{"formula": "SO3", "sg": "#14", "case": "substitutional silicon on the sulfur site (SiS), 1 in 8", "xc": "r2SCAN+D3(BJ)", "calculated largest spacing between adjacent energy levels near the Fermi level [eV]": 4.173, "calculated HOMO-LUMO gap [eV]": 1.503}
{"formula": "ordered MoS0.5Se0.5Te", "sg": "#1", "case": "substitutional phosphorus on the selenium site (PSe), 1 in 6", "xc": "DFT (LDA)", "calculated largest spacing between adjacent energy levels near the Fermi level [eV]": 0.438, "calculated HOMO-LUMO gap [eV]": 0.000}
{"formula": "Cs3PS3", "sg": "#160", "case": "neutral sulfur vacancy (VS), 28-atom cell", "xc": "DFT (LDA)", "remark": "doubtful", "calculated largest spacing between adjacent energy levels near the Fermi level [eV]": 1.251}
{"formula": "Tl2Pb2Se3", "sg": "P-1", "case": "Hg substituting for Tl, 1 in 8", "xc": "DFT (r2SCAN)", "calculated largest spacing between adjacent energy levels near the Fermi level [eV]": 0.391, "calculated HOMO-LUMO gap [eV]": 0.000}